Computed values

## thallium zinc phosphate (TlZnPO4) [No. 4]
r2SCAN results
remark: signs depend on the cell's orientation
Pockels coefficient (r61): 0.24 pm/V
Pockels coefficient (r63): -0.06 pm/V